ZrHfO4 [P-4m2] | PW91 | average volume per atom: 11.4 Å³/atom
WMo [Amm2], uniaxial strain ∥ [010]: +0.75% | PBEsol | distance from W to its farthest first-shell neighbor: 2.729 Å | mean ε_trans: -0.196 %
CdZnS2 [P3m1], ε_biax = +2.4% in the (0001) plane, all other strains zero | PBE | mean nearest-neighbour distance: 2.442 Å | minimum first-shell distance around Zn: 2.374 Å | distance from Zn to its farthest first-shell neighbor: 2.470 Å
PbSrZrSnO6 [F-43m] | r2SCAN+rVV10 | calculated band gap E_g: 3.77 eV
Ge3Si3N8 [Imm2], under biaxial strain of +3% in the (001) plane | PBE+D3 | direction-averaged hole mass m_h (harmonic mean): 0.727 mₑ
Ba2TiPbO6 [P4/mmm] | r2SCAN | average volume per atom: 14.3 Å³/atom
CaRh2O4 [Fd-3m], +3% uniaxial strain along [111] | HSE06@PBE | calculated E_g^dir: 2.932 eV
SnSi3O8 [C2/m], under biaxial strain of +2% in the (010) plane | PBEsol (remark: without LO-TO splitting) | highest phonon wavenumber at q = 0 (without LO–TO splitting): 834 1/cm
HfSiN2O [Cc] | PBE | heat of formation: -1.86 eV atom⁻¹
GeSi3C3Sn [P3m1] | SCAN | DOS near E_F (about ±0.2 eV): 0.221 states/eV per atom
Ge2SiC [P3m1], external pressure of 8 GPa | GFN1-xTB (tight binding) | DOS near E_F (about ±0.2 eV): 0.482 states/eV per atom
Ni2GeSi [P21], +2% biaxial strain in the (001) plane | PET-OMat-S (machine-learned potential) | average volume per atom: 12.5 Å³/atom
AlGe2TaO6 [P4/mmm], external pressure of 10 GPa | HSE06@PBE | calculated band gap E_g: 2.34 eV
AuCuGa2O4 [P-6m2], external pressure of 9 GPa | r2SCAN | average volume per atom: 11.0 Å³/atom
KN3 [P4/mmm] | LDA | direction-averaged hole mass m_h (harmonic mean): 1.620 mₑ | C11: 52.44 GPa | C12: 9.65 GPa | C13: 18.28 GPa | C33: 119.5 GPa
TaNbCN [P3m1] | PET-MAD-S 1.6 (machine-learned potential) | shear modulus (VRH average): 62.72 GPa | aggregate Young's modulus Y (VRH): 171.9 GPa | C11: 288.8 GPa | C12: 177.6 GPa | C13: 180.3 GPa | C33: 350.8 GPa